DFT-PBEsol predicts that Al substituting for Ga (site 1 of 3) in La2Au3ZnGa4 [P-4m2] (1 in 16) has an electronic DOS in a window of about ±0.4 eV centered on the Fermi energy of 0.463 states/eV per atom.
DFT (LDA) predicts that a carbon substitutional on nitrogen in MgY2AlN [P4/mmm, no. 123] (site fraction 1/8) has an electronic DOS in a window of about ±0.4 eV centered on the Fermi energy of 0.347 states/eV per atom.
r2SCAN+SOC gives neutral antisite indium on the aluminum sublattice (next to 11 Al and 1 In) in InAl8 [I4/mmm, no. 139] (27-atom supercell) (remark: doubtful) an electronic DOS in a window of about ±0.4 eV centered on the Fermi energy of 0.413 states/eV per atom.
v2-sregTM gives Ta2MoVS8 [Pmm2, no. 25] an electronic DOS in a window of about ±0.4 eV centered on the Fermi energy of 0.403 states/eV per atom, a spin polarization near the Fermi level of -11.33 % and a max. atomic spin moment ms of 1.174 μ_B.
BEEF-vdW gives a neutral Al vacancy in Fe5GaAl2 [I4/mmm] (32-atom cell) an electronic DOS in a window of about ±0.4 eV centered on the Fermi energy of 0.998 states/eV per atom, a spin polarization near the Fermi level of -37.07 %, a total spin moment per cell of 31.07 μ_B and a max. atomic spin moment ms of 2.392 μ_B.
mBEEF gives TiTaSe4 [P-1, no. 2] an electronic DOS in a window of about ±0.4 eV centered on the Fermi energy of 0.454 states/eV per atom.
DFT (LDA) predicts that a neutral germanium self-interstitial in Ge9C [Cm, no. 8] (30-atom supercell) has an electronic DOS in a window of about ±0.4 eV centered on the Fermi energy of 0.141 states/eV per atom.
r2SCAN+SOC predicts that neutral antisite magnesium on the gold sublattice in MgAu2Bi [P4/mmm, no. 123] (32-atom supercell) (remark: doubtful) has an electronic DOS in a window of about ±0.4 eV centered on the Fermi energy of 0.326 states/eV per atom.
DFT-PBEsol gives a hafnium substitutional on calcium in CaPtPdIn [F-43m, no. 216] (site fraction 1/8) an electronic DOS in a window of about ±0.4 eV centered on the Fermi energy of 0.463 states/eV per atom.
DFT-PBEsol gives a neutral P vacancy in NbRhP [Pnma] (24-atom cell) an electronic DOS in a window of about ±0.4 eV centered on the Fermi energy of 0.583 states/eV per atom.
r2SCAN+D3(BJ) predicts that an arsenic substitutional on sulfur (site 3 of 7) in TaW3S7Te [P3m1, no. 156] (site fraction 1/28) has an electronic DOS in a window of about ±0.4 eV centered on the Fermi energy of 0.276 states/eV per atom.
DFT-HSE06 predicts that Ir14PtAl3 [Pm, no. 6] (pair in the far arrangement) has an electronic DOS in a window of about ±0.4 eV centered on the Fermi energy of 0.632 states/eV per atom.
DFT-r2SCAN gives an iron substitutional on iridium in D019 WIr3 (site fraction 1/18) an electronic DOS in a window of about ±0.4 eV centered on the Fermi energy of 0.524 states/eV per atom, a spin polarization near the Fermi level of 2.80 %, a total spin moment per cell of 1.522 μ_B and a max. atomic spin moment ms of 2.434 μ_B.
DFT-HSE06 gives DyFe4Cu3O12 [Im-3, no. 204] (remark: doubtful: the run may have ended in a false, metastable or unconverged electronic or spin state) an electronic DOS in a window of about ±0.4 eV centered on the Fermi energy of 0.213 states/eV per atom and a spin polarization near the Fermi level of -100 %.
TASK predicts that Rh7Pt5 [C2/m, no. 12] has an electronic DOS in a window of about ±0.4 eV centered on the Fermi energy of 1.448 states/eV per atom.
DFT-HSE06 gives Y substituting for Sc in ScNi4As2 [P42/mnm] (1 in 4) an electronic DOS in a window of about ±0.4 eV centered on the Fermi energy of 0.490 states/eV per atom.
r2SCAN+rVV10 gives Y2Ni4CuP3 [P-4m2] an electronic DOS in a window of about ±0.4 eV centered on the Fermi energy of 0.512 states/eV per atom.
AM05 gives TiNiGe [P31m, no. 157] an electronic DOS in a window of about ±0.4 eV centered on the Fermi energy of 0.722 states/eV per atom.
DFT-r2SCAN gives an aluminum substitutional on cobalt (next to 4 B, 2 Co and 9 Fe) in Fe3Co4NiB4 [Amm2, no. 38] (site fraction 1/12) an electronic DOS in a window of about ±0.4 eV centered on the Fermi energy of 0.577 states/eV per atom, a spin polarization near the Fermi level of -53.89 %, a total spin moment per cell of 34.98 μ_B and a max. atomic spin moment ms of 2.487 μ_B.
DFT-r2SCAN gives Hf3P [Cmcm, no. 63] an electronic DOS in a window of about ±0.4 eV centered on the Fermi energy of 0.575 states/eV per atom.
DFT-PBEsol gives a molybdenum substitutional on iron in ScMnFe4 [F-43m, no. 216] (25% Mo doping) an electronic DOS in a window of about ±0.4 eV centered on the Fermi energy of 0.878 states/eV per atom, a spin polarization near the Fermi level of -10.88 %, a total spin moment per cell of 6.825 μ_B and a max. atomic spin moment ms of 3.188 μ_B.
DFT-r2SCAN gives a neutral copper-site vacancy (8-fold site) in ZrCu5 [P6/mmm, no. 191] (36-atom supercell) an electronic DOS in a window of about ±0.4 eV centered on the Fermi energy of 0.615 states/eV per atom.
r2SCAN+D3(BJ)-ATM predicts that Ta substituting for Hf in Mg2Hf2Pt3 [R-3m] (1 in 8) has an electronic DOS in a window of about ±0.4 eV centered on the Fermi energy of 0.441 states/eV per atom.
DFT-HSE06 predicts that Zr3InN2 [P63/mmc, no. 194] has an electronic DOS in a window of about ±0.4 eV centered on the Fermi energy of 0.400 states/eV per atom.